According to r2SCAN+rVV10, 4-layer MoS2 with AbA BcB CaC AbA stacking (bottom-up stacking notation, uppercase anions, clamped-ion calculation with symmetric dual-gate doping and 300 K carriers) (remark: not checked against measurements) has a share of the carriers on layer 3 from the bottom with 1×10¹³ holes per cm² of 0.45, a share of the carriers on layer 4 from the bottom with 1×10¹³ holes per cm² of 0.20, a share of the carriers on layer 1 from the bottom with 0.3×10¹³ holes per cm² of 0.05, a share of the carriers on layer 2 from the bottom with 0.3×10¹³ holes per cm² of 0.28, a share of the carriers on layer 3 from the bottom with 0.3×10¹³ holes per cm² of 0.47 and a share of the carriers on layer 4 from the bottom with 0.3×10¹³ holes per cm² of 0.19.